Within PW91, Ru6Ge2Si (space group P-6) (+1% equibiaxial strain in (0001)) is found to have an atomic volume of 14 A^3/atom.

α-sodium metaaluminate (space group R-3m) (-1.2% equibiaxial strain in (0001)) was studied in GW (G0W0@PBEsol), where its theoretical bandgap energy equals 7.5 eV.